DFT results

r2SCAN+rVV10 predicts that C<sub>14</sub>H<sub>14</sub>CdN<sub>4</sub>O<sub>4</sub> [No. 45] has a formation energy of -0.22 eV atom⁻¹.

r²SCAN gives Pt<sub>5</sub>TiZn<sub>4</sub> [No. 123] a formation energy of -0.72 eV atom⁻¹.

r²SCAN gives Ru2MoGe [P4/mmm] a formation energy of -0.09 eV atom⁻¹.

r2SCAN+U predicts that MgMn<sub>2</sub>O<sub>7</sub>Sr<sub>3</sub> [No. 25] has a formation energy of -2.69 eV atom⁻¹.

r2SCAN+rVV10 gives C<sub>12</sub>H<sub>14</sub>Cl<sub>2</sub>N<sub>6</sub>O<sub>4</sub> [No. 2] a formation energy of -0.19 eV atom⁻¹.

r²SCAN gives Al<sub>4</sub>LaPd [No. 51] a formation energy of -0.57 eV atom⁻¹.

r²SCAN predicts that CLiSc [No. 216] has a formation energy of -0.37 eV atom⁻¹.

r²SCAN gives KO<sub>5</sub>PaTi [No. 15] a formation energy of -3.34 eV atom⁻¹.

r²SCAN gives In<sub>2</sub>MgZr<sub>9</sub> [No. 123] a formation energy of -0.19 eV atom⁻¹.

r²SCAN gives Ba<sub>2</sub>N<sub>3</sub>P [No. 63] a formation energy of -1.01 eV atom⁻¹.

r2SCAN+U predicts that CoF<sub>4</sub>FrO<sub>2</sub>Ta [No. 5] has a formation energy of -2.96 eV atom⁻¹.

r²SCAN predicts that sarrabusite (Cl<sub>4</sub>CuO<sub>12</sub>Pb<sub>5</sub>Se<sub>4</sub>) has a formation energy of -1.14 eV atom⁻¹.